[rMS-RPBEl] BaAgI3 (space group No. 12), (001) surface plane, 15.2 Å thick film: ionisation energy = 5.24 eV
[DFT-PBEsol] RbHg2InTe4 (space group No. 23), (010) surface plane, 8.8 Å thick film: ionisation energy = 5.50 eV